Simulation summary

## Sn2O3 [R-3], biaxially strained by -1.2% in the (0001) plane
DFT (LDA) results
remark: doubtful: it relaxed to a cell whose proportions differ from the given one's by over 8%; without LO-TO splitting
top optical phonon: 628 cm-1

## Hf4N [Pm-3m], -2.25% axial strain along [001] at fixed cross-section
DFT-PBEsol results
remark: without LO-TO splitting
top optical phonon: 570 cm-1

## MgNa2SiSe4 [I-42m]
DFT-HSE06 results
remark: without LO-TO splitting
top optical phonon: 445 cm-1

## BaVSbO6 [P312]
DFT-PBEsol results
remark: without LO-TO splitting
top optical phonon: 678 cm-1